DFT results

| compound | symmetry | case | theory | remark | result | experiment |
|---|---|---|---|---|---|---|
| BaAu2GaGe | I-4m2, No. 119 | - | GGA-PBEsol | - | E_form -0.55 eV atom⁻¹ | - |
| SnGe3Pb8 | P3m1, No. 156 | - | HSE | doubtful: it includes the strain energy of another functional's geometry | E_form 0.26 eV atom⁻¹ | - |
| chalcopyrite silver aluminum telluride | - | - | GLLB-SC | - | calculated band gap 2.27 eV | band gap = 2.35 eV (chalcopyrite) |
| ZrVS3Se | P3m1, No. 156 | fixed ZrSnS3Se cell | rVV10 | - | net magnetization 0.17 Bohr magnetons per atom | - |